optB88-vdW//rev-vdW-DF2 predicts that the surface reaction CHC(CF₃)O(ads) + O(ads) → CC(CF₃)O(ads) + OH(ads) on Ir(100) (remark: the same calculation in rev-vdW-DF2 missed its lab check) has an activation barrier from the separately adsorbed reactants of 0.76 eV.